[PBEsol] KTaO3 (Pm-3m), +2.4% shear strain between [110] and [001]: ΔE vs. the undeformed cell = 2.268 meV per atom, shear stress = 2.393 GPa
[PBEsol] CdTe, +1% uniaxial deformation along [001]: ΔE vs. the undeformed cell = 0.199 meV per atom, σ (uniaxial, tension positive) = 0.247 GPa